Simulation summary

Formula, Space group, System, Theory, Remark, Result, experiment
β-InSe, P63/mmc, -0.8% biaxial strain in the (0001) plane, MACE-MPA-0+D3(BJ) (machine-learned potential), -, cell volume per atom 30 A^3/atom, -
La2FeAlO6, P4/mmm, -, DFT (r2SCAN), -, DOS within ~0.2 eV of E_F 0.153 states/eV per atom; spin polarization near the Fermi level -24.74 %, -
hexagonal YSeH, P-6m2, -, DFT (LDA), without LO-TO splitting, top zone-centre optical mode 1140 cm⁻¹, -
trigonal Ga3N2Sb, P3m1, "biaxial ε_∥ = +1.5%, (0001) plane", r2SCAN+rVV10, "doubtful: the k-mesh, or the interpolation on it, may be too coarse", DOS within ~0.2 eV of E_F 0.173 states/eV per atom, -
LaScGeI2, -, sheet, HSE03, -, calculated E_gap 0.5 eV, -
TiSiO4, P-3m1, at 2 GPa, DFT (PBE), -, calculated E_gap 3.3 eV, -
rock-salt HfN, Fm-3m, "biaxial ε_∥ = -2.4%, (001) plane", PET-OMat-S (machine-learned potential), -, lowest zone-centre optic mode frequency (negative when imaginary) 449.9 cm⁻¹, -
orthorhombic FeNi2, Cmcm, -, MACE-MPA-0 (machine-learned potential), -, polycrystalline shear wave velocity 3.238 km/s; Debye temperature derived from elastic moduli 479.8 K, -
tetragonal Zr3HfS8, P-4m2, -, HSE06@PBE, -, calculated E_gap 1.8 eV, -
monoclinic AlCu2InO4, P2/m, -, MACE-MPA-0 (machine-learned potential), -, "G_VRH 52.22 GPa; Young's modulus (Voigt–Reuss–Hill average) 139.2 GPa; Poisson's ratio (Hill) 0.333; speed of sound (longitudinal, polycrystalline) 6.085 km/s; polycrystalline shear wave velocity 3.045 km/s; Debye temperature derived from elastic moduli 440.9 K", -
cubic SrTiO3, Pm-3m, -1% biaxial strain in the (111) plane, DFT (PBE), -, a-axis lattice constant 3.923 Å; calculated density 5.046 g/cm³; mean NN distance 2.121 Å; minimum first-shell distance around Ti 1.962 Å; longest Ti–X distance (X = first-shell neighbor) 1.962 Å; out-of-plane strain normal to (111) 0.628 %, "unstrained SrTiO3 (perovskite, Pm-3m): a = 3.905 Å (298 K), density = 5.12 g/cm³ (from unit-cell volume)"
tetragonal CaCu2Si2, I4/mmm, at a pressure of 2 GPa, DFT (PBEsol), -, DOS within ~0.2 eV of E_F 0.300 states/eV per atom, -